r2SCAN predicts that the 99Ru Mössbauer spectrum of RuSi (Pnma) has a δ_IS (Ru, rel. to Ru metal) of -0.33 mm/s, a Ru quadrupole interaction eQV_zz of 0.46 mm/s, a zz component of the Ru electric-field-gradient tensor in its principal axis system of 5.91 ×10²¹ V/m² and a Ru quadrupolar asymmetry parameter η_Q of 0.62.

r2SCAN predicts that HfZrAsP (P6₃mc, no. 186) has an ε″ (interband, 3 eV) of 11 and an ε″ (interband, 5 eV) of 9.6.

r2SCAN+rVV10 predicts that C₂₀H₂₄Br₂N₈O₆S₂ (P1̄, no. 2) has a mean Bader charge on carbon atoms of 0.19 e, a mean Bader charge on hydrogen atoms of 0.29 e, a mean Bader charge on oxygen atoms of -1.41 e, a mean Bader charge on nitrogen atoms of -1.12 e, a mean Bader charge on sulfur atoms of 3.40 e and a mean Bader charge on bromine atoms of -0.09 e.

r2SCAN gives SrCa3Pt (Cm) a plasma energy of 1.96 eV, an rms electron group velocity at E_F of 3.05 ×10⁵ m/s, a resistivity–mean free path product (ρλ) of 42.0 ×10⁻¹⁶ Ω m², a smallest principal plasma frequency of 1.78 eV, a maximum plasma frequency of 2.13 eV and a resistivity–mean free path product along the best axis of 35.0 ×10⁻¹⁶ Ω m².